Simulation summary

Calculations on a surface Cu atom (bonded to 9 Cu, and to C of the adsorbate; level with the adsorbate-free surface's top heavy atom; one of 3 alike) beside reacted W(CO)6 (split into C5O5W (on Cu) and CO (on Cu)) on adsorbate-free Cu(111) (surface coverage 1.14 nm⁻²) with r2SCAN on r2SCAN+rVV10 geometries (remark: other products may be lower) yield a ground-state partial charge on Cu from Bader analysis of 0.10 e, a final-state partial charge on Cu from Bader analysis, including the charge of the core hole of 0.57 e and a highest minus lowest initial-state Cu 2p3/2 core-level shift (CLS) among like atoms of 0.09 eV.